Computed values

Ca₂Ga₂O₅ [Ima2] | HSE | theoretical Eg 4.03 eV
Ba2Sc2O5 [Pbam] | HSE | theoretical Eg 4.17 eV
LaLuSe3 [P21/m] | r²SCAN+rVV10 | theoretical Eg 1.25 eV
Lu₁₅AlTi₈O₄₀ [P1] | r²SCANh | theoretical Eg 4.50 eV
Ga₇Ti₈IrO₂₈ [P1] | HSE | theoretical Eg 3.18 eV
rock-salt CaS [Fm-3m] | r²SCAN+rVV10 | theoretical Eg 2.74 eV [lab value: band gap = 4.43 eV (NaCl type, single crystal, 2 K, indirect, X conduction band to Γ valence band)]
Ba₂SrTeO₆ [R3̄] | HSE | theoretical Eg 5.43 eV
Gd₃BiO₆ [P3̄m1] | HSE | theoretical Eg 3.48 eV
Ni₄Al₅O [P4̄m2] | r²SCAN | theoretical Eg 0.00 eV
Zn₆Ga₁₀Ge₉N₂₆ [P3] | r²SCAN | theoretical Eg 2.05 eV
K₈Sr₈Sn₈HCl₃₉ [P1] | HSE | theoretical Eg 3.62 eV
LiRhAl₂ [Fm3̄m] | DFT-LDA | theoretical Eg 0.00 eV
PbBi14TcAs8S12 [Cm] | HSE | theoretical Eg 0.95 eV
Cu₂CdSn₃S₈ [R3̄m], treated as non-magnetic | r²SCAN | theoretical Eg 0.85 eV
BaSnO₃ [P6₃/mmc] | HSE | theoretical Eg 2.91 eV [lab value: BaSnO3 (perovskite, Pm-3m): band gap = 3.1 eV]
AlP [Pbca] | DD-RSH-CAM | theoretical Eg 3.01 eV [lab value: AlP (F-43m): band gap = 2.49 eV (300 K, indirect)]